DFT results

Within r²SCAN, the (100) facet of SrInP (P4/nmm) (10.7 Å thick film) is found to have a mean distance to the nearest neighbour of 2.641 Å, a distance between the film's outermost nuclei of 8.727 Å and a shortest distance between two atoms of 2.404 Å.
The (110) facet of YScRhPt (P4mm) (9.4 Å thick film) was studied in r²SCAN, where its mean distance to the nearest neighbour equals 2.730 Å, its distance between the film's outermost nuclei equals 7.409 Å and its shortest distance between two atoms equals 2.612 Å.
A (110)-oriented film of HfZr2Ag (~9 Å thick, outermost Zr replaced by Nb) was studied in GGA-PBEsol, where its mean distance to the nearest neighbour equals 2.850 Å, its height between the outermost atoms equals 6.623 Å and its distance from a replaced site to the nearest atom of the rest of the film equals 2.777 Å.
Within HSE, the (010) facet of Ag2CdSiSSe3 (Cm) (4.1 Å thick film) is found to have a mean distance to the nearest neighbour of 2.349 Å, a distance between the film's outermost nuclei of 3.726 Å and a shortest distance between two atoms of 2.158 Å.
Within HSE, the (11-20) facet of TlMnSbI6 (P312) (3.8 Å thick film) is found to have a mean distance to the nearest neighbour of 2.802 Å, a distance between the film's outermost nuclei of 3.550 Å and a shortest distance between two atoms of 2.692 Å.
Within GGA-PBEsol, the (11-20) surface of InAlSe2 (R3m) (3.7 Å film) is found to have a mean distance to the nearest neighbour of 2.595 Å, a distance between the film's outermost nuclei of 2.343 Å and a shortest distance between two atoms of 2.428 Å.
Within r²SCAN, the (100) facet of KInSe (Cmcm) (12.1 Å thick film) is found to have a mean distance to the nearest neighbour of 2.827 Å, a distance between the film's outermost nuclei of 12.70 Å and a shortest distance between two atoms of 2.585 Å.
Within r²SCAN, the (010) surface of FrCuAs (C2/m) (8.3 Å film) is found to have a mean distance to the nearest neighbour of 2.701 Å, a distance between the film's outermost nuclei of 6.660 Å and a shortest distance between two atoms of 2.217 Å.
Within r²SCAN, the (101) facet of Zr2Ta2Rh (I4/mmm) (6.5 Å thick film) is found to have a mean distance to the nearest neighbour of 2.636 Å, a distance between the film's outermost nuclei of 5.387 Å and a shortest distance between two atoms of 2.511 Å.
The (11-20) facet of CdInAsS (R3m) (12.7 Å thick film) was studied in HSE, where its mean distance to the nearest neighbour equals 2.543 Å, its distance between the film's outermost nuclei equals 11.40 Å and its shortest distance between two atoms equals 2.463 Å.
Within r²SCAN+rVV10, a 2D sheet of TiMoSeTe3 (C2/m) (2 monolayers) is found to have a mean distance to the nearest neighbour of 2.629 Å, a height between the outermost atoms of 10.71 Å and a mean spacing of the layers of 7.082 Å.
Within r²SCAN, the (010) facet of ordered PbS0.6Te0.4 (R-3m) (8.7 Å thick film) is found to have a mean distance to the nearest neighbour of 2.835 Å, a distance between the film's outermost nuclei of 7.222 Å and a shortest distance between two atoms of 2.735 Å.